With TASK, we obtain for Ca3S2Te [P-3m1] a mh* (harmonic average over directions) of 0.535 mₑ.
Calculations on Al3CuAs2Se2 [#115] with PBEsol yield a mh* (harmonic average over directions) of 0.347 mₑ, a Voigt–Reuss–Hill shear modulus of 33.28 GPa, an aggregate Young's modulus Y (VRH) of 86.63 GPa, a C11 of 127.9 GPa and a C12 of 34.43 GPa.
Calculations on KNaCu2Se2 [P-3m1] with PBEsol+D3(BJ) yield a mh* (harmonic average over directions) of 0.136 mₑ.
With r²SCAN, we obtain for SrV2O6 [C2/m] (remark: doubtful) a mh* (harmonic average over directions) of 4.554 mₑ.
Calculations on Li2SiN2 [#139] (at the lattice parameters of Li2CN2) with r²SCAN yield a mh* (harmonic average over directions) of 1.367 mₑ.
Calculations on BaBiAsO6 [P312] with PBEsol (remark: doubtful) yield a mh* (harmonic average over directions) of 4.997 mₑ.
With r²SCAN, we obtain for PbBaSSe [#160] a mh* (harmonic average over directions) of 0.434 mₑ.
Calculations on Zn4CdS2Se3 [#160] with PBEsol yield a mh* (harmonic average over directions) of 0.255 mₑ, a Voigt–Reuss–Hill shear modulus of 26.54 GPa, an aggregate Young's modulus Y (VRH) of 70.24 GPa, a C11 of 107.2 GPa and a C12 of 47.08 GPa.
With LDA, we obtain for AuPbSnI7 [#1] (remark: doubtful) a mh* (harmonic average over directions) of 0.762 mₑ.
With LDA, we obtain for SnAu2BaSe4 [#23] a mh* (harmonic average over directions) of 0.550 mₑ.
With r2SCAN+D4, we obtain for Ga3InTe2Se2 [#160] a mh* (harmonic average over directions) of 0.242 mₑ.
Calculations on Ca2BiInS5 [Cmc21] with PBEsol yield a mh* (harmonic average over directions) of 0.624 mₑ, a Voigt–Reuss–Hill shear modulus of 22.91 GPa, an aggregate Young's modulus Y (VRH) of 59.77 GPa, a Poisson's ratio (Hill) of 0.304 and a polycrystalline longitudinal sound velocity of 4.211 km/s.